First-principles data

Calculations on SnLa6P2Te3 (C2/m, No. 12) with r²SCAN+rVV10 yield a mean Bader basin volume (La) of 24.0 Å³, a mean Bader basin volume (Sn) of 42.2 Å³, a mean Bader basin volume (P) of 34.4 Å³ and a mean Bader basin volume (Te) of 42.9 Å³.
Calculations on Ni2EuGe2 (I4/mmm, No. 139) with r2SCAN yield a mean Bader basin volume (Eu) of 18.4 Å³, a mean Bader basin volume (Ni) of 14.2 Å³ and a mean Bader basin volume (Ge) of 18.8 Å³.
Calculations on Na2RbAsS4 (I-42m, No. 121) with r²SCAN+rVV10 yield a mean Bader basin volume (Rb) of 27.6 Å³, a mean Bader basin volume (Na) of 10.6 Å³, a mean Bader basin volume (As) of 14.2 Å³ and a mean Bader basin volume (S) of 36.8 Å³.
With r2SCAN, we obtain for Al3Ni2Fe (P4/mmm, No. 123) a mean Bader basin volume (Fe) of 18.5 Å³, a mean Bader basin volume (Ni) of 17.5 Å³ and a mean Bader basin volume (Al) of 5.8 Å³.
With r2SCAN, we obtain for Sn2Al3RuLa3 (P-62m, No. 189) a mean Bader basin volume (La) of 23.5 Å³, a mean Bader basin volume (Ru) of 29.4 Å³, a mean Bader basin volume (Al) of 17.6 Å³ and a mean Bader basin volume (Sn) of 35.4 Å³.
With r²SCAN+rVV10, we obtain for Hg3Cs2S4 (Ibam, No. 72) a mean Bader basin volume (Cs) of 35.7 Å³, a mean Bader basin volume (Hg) of 24.5 Å³ and a mean Bader basin volume (S) of 29.1 Å³.
Calculations on YAg7Zn5 (Imm2) with r2SCAN yield a mean Bader basin volume (Y) of 16.4 Å³, a mean Bader basin volume (Ag) of 19.0 Å³ and a mean Bader basin volume (Zn) of 14.1 Å³.
Calculations on Sr2Ag3InGe4 (P-4m2) with r2SCAN yield a mean Bader basin volume (Sr) of 19.5 Å³, a mean Bader basin volume (Ag) of 22.4 Å³, a mean Bader basin volume (In) of 22.2 Å³ and a mean Bader basin volume (Ge) of 23.8 Å³.
Calculations on PrGaO3 (Pnma) with r2SCAN yield a mean Bader basin volume (Pr) of 16.2 Å³, a mean Bader basin volume (Ga) of 6.7 Å³ and a mean Bader basin volume (O) of 11.9 Å³.
With r2SCAN, we obtain for Nd3WO6(BO3) (P63) a mean Bader basin volume (Nd) of 16.1 Å³, a mean Bader basin volume (W) of 9.0 Å³, a mean Bader basin volume (B) of 1.4 Å³ and a mean Bader basin volume (O) of 13.7 Å³.
With r2SCAN, we obtain for IrRuYSi2 (I-4m2, No. 119) a mean Bader basin volume (Y) of 14.5 Å³, a mean Bader basin volume (Ru) of 19.0 Å³, a mean Bader basin volume (Ir) of 22.8 Å³ and a mean Bader basin volume (Si) of 13.0 Å³.
Calculations on TaNi15Ge4 (P4/mmm) with r2SCAN yield a mean Bader basin volume (Ta) of 12.0 Å³, a mean Bader basin volume (Ni) of 10.8 Å³ and a mean Bader basin volume (Ge) of 12.5 Å³.